Within r2SCAN ΔSCF on r2SCAN+rVV10 geometries, an O atom (bonded to N, and to Si of the surface) of intact adsorbed N2O on clean NiSi(010) (Pnma setting, b the shortest axis) (at a coverage of 0.89/nm²) (remark: its lab check passed, but had no case like this; the thin slab distorts; the surface is metastable, as it has a lower form; at best metastable, as a reacted form is lower; a bond of the surface opens) is found to have an O 1s core-electron binding energy (CEBE) from EF on a scale anchored to one measured line of 531.06 eV. Within transition-state theory on r2SCAN+rVV10, the reaction HfCp(NMe2)3 → C11H22HfN3* + H* (by C-H scission; HfCp(NMe2)3 = (cyclopentadienyl)tris(dimethylamido)hafnium) at a full inhibitor layer of N,N-dimethylaniline (bound by PhNMe2 → C8H10N* + ½ H2; 2.0 per nm²) on clean W(110) surface (1.48 nm² surface unit cell, gas-phase pressure of 10 Pa) (remark: not checked against measurements; a product has no bond to the surface, and might desorb; with estimated vibrations) is found to have a lg(k_rev/s⁻¹), T = 250 °C of 4.5. Within DFT (PBEsol), 5-atom Al cluster on clean Ge(100), p(2×2) asymmetric-dimer reconstruction (most stable cluster geometry obtained, surface reaction not included) (remark: the same calculation in r2SCAN+rVV10 missed its lab check; an atom lies within the surface; a much lower form may have been missed; rests on an intact structure that is metastable against reacting with the surface; the flat form isn't level) is found to have a dissociation energy for loss of one atom as an isolated adatom of 0.78 eV. The reaction Ru(chd)(CO)3 → Ru(chd)(CO)2* + CO (Ru(chd)(CO)3 = tricarbonyl(1,3-cyclohexadiene)ruthenium) at a full inhibitor layer of butanal (bound by butanal → C4H8O*; 0.9 per nm²) on non-crystalline Si3N4 with 4.3 surface NH2 and 4.3 surface NH per square nanometer (cell footprint 1.16 nm²) was studied in r2SCAN+rVV10 (remark: not checked against measurements; an unconfirmed saddle; its edge-sharing tetrahedra may be unusually reactive; one patch of a glass that a learned potential made; the slab has a lower form), where its apparent barrier (transition state vs. separated reactants) equals 0.79 eV, its ΔE‡ (from the adsorbed state) equals 1.60 eV and its shift of the transition-state energy by the inhibitor, inhibited less uninhibited surface, each at its best site equals -0.04 eV. Na in an interstitial site at the intrinsic (111) stacking fault in InSb (F-43m, cubic) (in the q = +1 charge state) was studied in PBEsol on rescaled r2SCAN geometries (VASP) (remark: not checked against measurements; uncertain by about 0.005 eV from the potential step across the fault), where its minimum segregation energy over sites in the planar fault, for the side of the polar fault on which the defect has the lower energy, negative if bound to the fault equals -0.216 eV. Within r2SCAN+rVV10, one He atom in phosphosilicate glass with one P to eight Si (modelled as Si32P4O74) (at one cell's lowest site, centred 3.26 Å from the nearest atom of the undisturbed glass, closest contact He to O 3.26 Å, at rest) (remark: the glass is a bond-switching model) is found to have an ω_harm of the guest (highest mode, fixed host) of 60 cm-1. N on O's site in amorphous InGaZnO4 of low density (4.75 g/cm³) was studied in DD-PBE0 (remark: a learned potential made the glass; not checked against measurements, and a related check on crystals missed; a single hole may be bound too weakly), where its standard deviation over sites of the effective correlation energy U equals 0.67 eV. the reaction Ru(acac)2(CO)* → Ru(acac)(CO)* + acac* on Ru(10-15) (acac: acetylacetonate) was studied in RPBE//rev-vdW-DF2 (remark: the barrier may be far too high, as the path may not begin at the reactant's lowest pose; no saddle, and the path may rise further), where its Ea along the proposed path (from the adsorbed reactant) equals 0.65 eV. Within r2SCAN+rVV10, an O monomer on Co(0001) (remark: this method missed its lab check on barriers) is found to have a lowest hopping diffusion barrier of 0.306 eV. Decohesion between adjacent (111) planes in NbC (Fm-3m, cubic) (cleavage between adjacent C and Nb planes spaced 1.29 Å apart) was studied in r2SCAN meta-GGA, where its cleavage stress σ at an opening of 0.15 Å (unrelaxed) equals 28.7 GPa, its cleavage stress σ at an opening of 0.3 Å (unrelaxed) equals 48.3 GPa, its cleavage stress σ at an opening of 0.45 Å (unrelaxed) equals 59.7 GPa, its cleavage stress σ at an opening of 0.6 Å (unrelaxed) equals 64.8 GPa, its cleavage stress σ at an opening of 0.68 Å (unrelaxed) equals 65.5 GPa and its cleavage stress σ at an opening of 0.8 Å (unrelaxed) equals 64.3 GPa. Within DLPNO-CCSD(T)/CBS//B3LYP-D4 plus ωB97M-V/SMD solvation with no outer waters, [MoO2(OH)2(H2O)](aq) + C6H6O2(aq) = [MoO2(C6H5O2)(OH)(H2O)](aq) + H2O (ligand, in any protonation state: catecholate) (remark: not checked against measurements, and ωB97M-V/SMD's mean absolute error on binding constants is 8.1 log units) is found to have a logarithm of the equilibrium constant (log_10 K) at 25 °C of 2.1. layered hexagonal (held flat) Ga0.75Sc0.25N with B on 12.5% of the cation sites (stress-free, one quasi-random Ga30Sc12B6N48 cell) was studied in r2SCAN meta-GGA (remark: not checked against measurements), where its energy referenced to the wurtzite polymorph equals 255.5 meV per formula unit. the gas-phase dissociative ionization e⁻ + CoCp(CO)(PH3) → CoCp(PH3)⁺ + CO + 2 e⁻ was studied in B2GP-PLYP-D3(BJ)//ωB97X-D3(BJ) (remark: not checked against measurements; the double hybrid and the other functionals disagree), where its thermochemical threshold Eth(0 K) equals 9.23 eV. Within optB88-vdW//rev-vdW-DF2, the reaction Si2Cl6* → 2 SiCl3* on Si-terminated NbSi2(10-12) precovered with 3.9 CH3O per nm² (1.53 nm² of surface per periodic cell) (remark: the same calculation in rev-vdW-DF2 missed its lab check on clean surfaces' barriers; the surface itself rearranges; the layer rearranges into a higher form than its reference, and a lower one may exist; the clean surface's value is doubtful; only an estimate, as no saddle converged; it binds differently on the clean surface) is found to have a TS energy shift, covered minus clean surface, gas-referenced of 0.16 eV. The reaction Y* + 3 F* + Al(CH3)3(g) → Y vacancy + YF2(CH3)(g) + AlF(CH3)2(g) at a top Y atom (originally bonded to 8 F) on YF3 surface with (010) orientation (simulation cell with a 1.66 nm² cross-section parallel to the surface) was studied in HSE06-D3(BJ)//r2SCAN+rVV10 (remark: r2SCAN+rVV10 missed its lab check on which materials etch), where its energy change of the overall reaction per etched atom equals 6.55 eV. MoOBr* → MoO* + Br* on the Si-terminated tetragonal MoSi2(112) surface was studied in harmonic transition-state theory on RPBE//rev-vdW-DF2, where its log10 k_fwd (s⁻¹) at 200 °C equals 6.7, its log10 k_fwd (s⁻¹) at 300 °C equals 7.7, its log10 k_fwd (s⁻¹) at 400 °C equals 8.5 and its log10 of the backward rate constant in site⁻¹ s⁻¹ at 300 °C and unit coverages equals 8.5. CoCl2 surface species on a CoSi2(111) slab with silicon termination was studied in RPBE//rev-vdW-DF2 (remark: the same calculation in rev-vdW-DF2 missed its lab check on binding energies), where its harmonic Gibbs free energy of adsorption at 10 Pa and 200 °C equals -1.01 eV, its harmonic Gibbs free energy of adsorption at 10 Pa and 300 °C equals -0.74 eV and its harmonic Gibbs free energy of adsorption at 10 Pa and 400 °C equals -0.47 eV. A C dopant on a Mg site in Al2MgO4 spinel (Fd-3m, cubic) was studied in DD-RSH-CAM (remark: the host's gap may be too wide), where its E(2+/0) - E_VBM equals 6.11 eV, its E_CBM - E(2+/0) equals 3.12 eV, its E(0/-) - E_VBM equals 6.68 eV, its E_CBM - E(0/-) equals 2.55 eV, its E(-/2-) - E_VBM equals 7.11 eV and its E_CBM - E(-/2-) equals 2.13 eV. Interstitial N in monoclinic HfO2 (charge +2, spin 1/2, about C1 symmetry, nucleus: Hf with 7 O at 2.02 to 2.24 Å and 1 N at 2.59 Å, 2.59 Å from the atom with the most spin) was studied in r2SCAN on HSE06 geometries (remark: the isotropic part lacks core polarization), where its isotropic hyperfine coupling constant of ¹⁷⁷Hf equals 12.0 MHz and its dipolar ¹⁷⁷Hf hyperfine coupling constant T (A∥ = a_iso + 2T) equals 0.83 MHz. Within r2SCAN+rVV10, one Al atom on free-standing monolayer 1T-PtSe2 with one Se vacancy in the upper face (where it lands from above) is found to have a QB(Al) of 2.05 e, a Hirshfeld moment on Al of 0.03 μB, a total magnetic moment of 1 μB and a closest Al–Pt distance of 2.33 Å. A Pd dopant on a Zr site in baddeleyite (ZrO2) (in the q = -2 charge state) was studied in r2SCAN meta-GGA (remark: such values missed their lab check), where its average initial-state O 1s core-level shift (CLS, binding-energy scale) from pristine bulk for 3 atoms in the shell 2.0 Å from the defect center, lower in value of the shell's 2 environments equals -0.15 eV, its initial-state O 1s core-level shift (CLS, binding-energy scale) from pristine bulk for one atom in the shell 2.0 Å from the defect center, higher in value of the shell's 2 site classes equals 0.08 eV, its oxygen 1s initial-state core-level shift (CLS) in binding energy with respect to the pristine crystal, for the one atom with the lower value among 2 inequivalent types 3.0 Å from the center of the defect equals -0.87 eV, its initial-state O 1s core-level shift (CLS, binding-energy scale) from pristine bulk for one atom in the shell 3.0 Å from the defect center, higher in value of the shell's 2 site classes equals -0.79 eV, its oxygen 1s initial-state core-level shift (CLS) in binding energy with respect to the pristine crystal, for the one atom with the lower value among 2 inequivalent types 3.1 Å from the center of the defect equals -1.00 eV and its initial-state O 1s core-level shift (CLS, binding-energy scale) from pristine bulk for one atom in the shell 3.1 Å from the defect center, higher in value of the shell's 2 site classes equals -0.26 eV. gaseous BH2(SiMe3) (name: (trimethylsilyl)borane) was studied in ωB97M-V without VV10//ωB97X-D3(BJ) (remark: not checked against measurements), where its mean static electronic polarizability ⟨α⟩ equals 12.1 Å³. the aqueous equilibrium [Zr(OH)4(H2O)2] + H2PO2⁻ + H⁺ ⇌ [Zr(H2PO2)(OH)3(H2O)2] + H2O (ligand, in any protonation state: hypophosphite) was studied in ωB97M-V/SMD//B3LYP-D4 with no outer waters and a literature proton hydration energy (remark: not checked against measurements, and ωB97M-V/SMD's mean absolute error on binding constants is 8.1 log units), where its logarithm of the equilibrium constant (log_10 K) at 25 °C equals 11.8 and its ΔG° of reaction at 25 °C equals -67.1 kJ/mol. Within r2SCAN meta-GGA, V_Si near the Si4O5N2/Si(001) interface (depth 8.9 Å in Si (interface 2), site coordinated by 4 Si) (remark: one site in one model; a nearby site is lower; a lower state of another sort isn't counted; the defect moves or rebonds away from this site; a broken-symmetry spin state; the same calculation in HSE06 missed its lab check) is found to have an effective U for charge state -1 of 0.24 eV.